DFT results

* Al3V (space group I4/mmm), complex of an Al vacancy and C at an interstitial site, V_Al at Wyckoff 4d, D0₂₂ (Al3Ti-type): PBEsol (remark: not checked against measurements) formation energy relative to the most stable C site in the extreme Al-rich limit, where a native defect has zero formation energy 1.73 eV, formation energy relative to the most stable C site in the extreme V-rich limit, where a native defect has zero formation energy 0.98 eV, relative formation energy of C (most stable site = 0) at chemical potentials midway between the two limits 1.35 eV